Simulation summary

transition-state theory on rev-vdW-DF2//r2SCAN+rVV10 gives the reaction Mo(CO)6 → Mo(CO)5* + CO* at a full inhibitor layer of octylphosphonic acid (bound by OctPO3H2 → PC8H18O3* + ½ H2; 5.4 per nm²), less one molecule per cell, on clean W(110) (1.48 nm² cell, gas at 10 Pa) (remark: not checked against measurements; from a constrained structure, not a true saddle; the final products' energy is unknown; the inhibitors move aside, over an unknown barrier; the reference layer relaxed to a lower form; the top may be a constrained point on the way into the layer; with estimated vibrations) a log10 of the net rate per site in s⁻¹ at 150 °C, ignoring competing reactions of -47.1, a log10 of the net rate per site in s⁻¹ at 250 °C, ignoring competing reactions of -38.2 and a log10 of the net rate per site in s⁻¹ at 350 °C, ignoring competing reactions of -32.2.
DD-PBE0 gives self-trapped holes (a peroxide at charge +2) in amorphous Ga2O3 (on atoms within a few Å of an O site at the top of the valence band, originally bonded to Ga at 1.87 Å, Ga at 1.98 Å, Ga at 2.07 Å) (remark: a learned potential made the glass; not checked against measurements, and a related check on crystals missed; a single hole may be bound too weakly; one site in one model) a defect correlation energy U_eff of -0.40 eV.